LAK on r2SCAN geometries gives a Ga atom (bonded to 4 O; 3.26 Å from the defect) at an O vacancy (charge +2; the missing O was bonded to 2 In, 1 Ga and 1 Zn; nearest metals Zn at 2.0 Å, In at 2.4 Å, Ga at 2.6 Å, In at 2.8 Å and Zn at 3.2 Å) in a-InGaZnO₄ model prepared by cooling at 3 K/ps (remark: such values missed their lab check; a learned potential made the glass) a ⁷¹Ga quadrupole coupling constant (C_Q) of 9.3 MHz.
r2SCAN with semicore states predicts that a Ga atom (bonded to 4 O at 1.82 to 1.89 Å) in amorphous In-Ga-Zn oxide (In:Ga:Zn = 1:3:2) (defect-free, quenched sample 5) (remark: such values missed their lab check; a learned potential made the glass) has a ⁷¹Ga quadrupole coupling constant (C_Q) of -14.6 MHz.
HSE06 on r2SCAN geometries predicts that a Ga atom (bonded to 4 O; 3.51 Å from the defect) at an O vacancy (charge +2; the missing O was bonded to 3 In and 1 Ga; nearest metals In at 2.1 Å, Ga at 2.1 Å, In at 2.4 Å, In at 2.7 Å and Ga at 3.1 Å) in amorphous In-Ga oxide (In:Ga = 2:1) (remark: such values missed their lab check; a learned potential made the glass) has a ⁷¹Ga quadrupole coupling constant (C_Q) of 24.5 MHz.
HSE06 on r2SCAN geometries gives a Ga atom (bonded to 4 O; 3.30 Å from the defect) at an O vacancy holding two H (charge +2; as one H on metal and a hydroxyl; the missing O was bonded to 3 Ga; nearest metals Ga at 1.6 Å, Ga at 2.0 Å, Ga at 2.3 Å, Zn at 3.1 Å and Ga at 3.2 Å) in amorphous Ga-Zn oxide (Ga:Zn = 2:1) (remark: such values missed their lab check; a learned potential made the glass) a ⁷¹Ga quadrupole coupling constant (C_Q) of -18.2 MHz.